First-principles data

beta-Si₃N₄, Al dopant on a Si site (AlSi), charge 0, spin 1/2, about Cs symmetry, nucleus: N with 3 Si at 1.74 to 1.76 Å, 2.82 Å from the atom with the most spin, mean of 2 alike | hybrid DFT (HSE06) | ¹⁴N isotropic hyperfine coupling constant 7.28 MHz | dipolar hyperfine coupling T of ¹⁴N (A∥ = A_iso + 2T) 6.22 MHz | e²Qq/h (¹⁴N) -1.28 MHz | η 0.04 | local spin population from Voronoi analysis 0.109 electrons | s-projected spin magnetization within the atom's PAW sphere 0.004 electrons
sinoite (Si₂N₂O), Fe dopant on a Si site (FeSi), charge -2, spin 2, about C1 symmetry, nucleus: N with 2 Si at 1.64 Å and 1 Fe at 1.98 Å, 1.98 Å from the atom with the most spin | hybrid DFT (HSE06) | ¹⁴N isotropic hyperfine coupling constant 2.30 MHz | dipolar hyperfine coupling T of ¹⁴N (A∥ = A_iso + 2T) 0.57 MHz | e²Qq/h (¹⁴N) 1.04 MHz | η 0.50 | local spin population from Voronoi analysis 0.054 electrons | s-projected spin magnetization within the atom's PAW sphere 0.003 electrons
wurtzite AlN, N antisite on the Al site (NAl), charge +1, spin 1/2, about Cs symmetry, nucleus: N with 3 Al at 1.81 to 1.82 Å, 2.53 Å from the atom with the most spin | DD-PBE0 on HSE06 geometries | ¹⁴N isotropic hyperfine coupling constant 13.2 MHz | dipolar hyperfine coupling T of ¹⁴N (A∥ = A_iso + 2T) 4.83 MHz | e²Qq/h (¹⁴N) -0.23 MHz | local spin population from Voronoi analysis 0.096 electrons
h-BN [P63/mmc], C on N's site, at the measured lattice, charge 0, spin 1/2, about D3h symmetry, nucleus: N with 3 B at 1.44 to 1.45 Å, 4.35 Å from the atom with the most spin, mean of 3 alike | DD-PBE0 on HSE06 geometries | ¹⁴N isotropic hyperfine coupling constant 0.34 MHz | dipolar hyperfine coupling T of ¹⁴N (A∥ = A_iso + 2T) 0.35 MHz | e²Qq/h (¹⁴N) 0.11 MHz | local spin population from Voronoi analysis 0.007 electrons